spin-polarised G₀W₀@HSE06 (with r2SCAN+U's spin-orbit coupling added) run on MgV4O10 (space group Amm2), start: HSE06 finished: band gap by G0W0 from HSE06 with spin-orbit coupling = 2.47 eV, splitting of the conduction edge between the spins by G0W0 from HSE06 with spin-orbit coupling = 0.00 eV, margin from the conduction edge up to the lowest empty d level by G0W0 from HSE06 with spin-orbit coupling = 0.00 eV